aqueous [Cu(C2H3O2)3(H2O)2]⁻ (square pyramidal, doublet, ligand bound by 3 carboxyl O; ligand, in any protonation state: acetate) was studied in ωB97M-V/SMD//B3LYP-D4 with no outer waters, where its smallest Wiberg bond index for carboxy O atoms bound to Cu equals 0.21, its highest Cu–O(carboxyl) Wiberg bond order equals 0.22, its lowest Wiberg index between copper and an aqua ligand equals 0.06 and its max. WBI(Cu–OH2) equals 0.19.